DFT results

| compound | case | functional | remark | O 1s core ionization energy (relative to the vacuum level of the surface with no adsorbate, calibrated using one experimental peak) [eV] | O 1s core-level shift with respect to the substrate line [eV] |
|---|---|---|---|---|---|
| HfO2(-111) (monoclinic, hydroxylated, 2.3 terminal OH nm⁻² + 2.3 bridging OH nm⁻²) | surface O atom (bonded to Hf, and to Hf of the adsorbate; accepting an H bond from O; level with the adsorbate-free surface's top heavy atom) beside the adsorbed product of the step O-H* + Hf(NEtMe)4 → O-Hf(NEtMe)3* + HNEtMe, surface coverage 0.76 nm⁻² | PBEsol ΔSCF on r2SCAN+rVV10 geometries | its lab check passed, but had no case like this; the product may have lower forms | 535.09 | -0.26 |